DFT results

## In/H/Ge(100)-(2×1) (single In adatom, one H per dimer atom)
transition-state theory on rev-vdW-DF2 with r²SCAN+rVV10's prefactor results
remark: the same calculation in r2SCAN+rVV10 missed its lab check on barriers
single-path hopping rate in the most favourable direction at 25 °C: 2e+08 s⁻¹
single-path hopping rate in the most favourable direction at 100 °C: 1e+09 s⁻¹
single-path hopping rate in the most favourable direction at 250 °C: 6.8e+09 s⁻¹
single-path hopping rate in the most favourable direction at 400 °C: 1.9e+10 s⁻¹

## Zr in P6<sub>3</sub>/mmc, No. 194, bound vacancy–boron pair, equilibrated vacancies, P_B<sub>2</sub>H<sub>6</sub> = P_H<sub>2</sub> = 1 bar, provided no compound phase forms
DFT (r2SCAN) results
remark: not checked against measurements; a site further from the vacancy may bind it more; beyond the dilute limit, so only a formal value
log10 of the equilibrium concentration of dissolved B in atoms per host atom at 800 °C: -1.4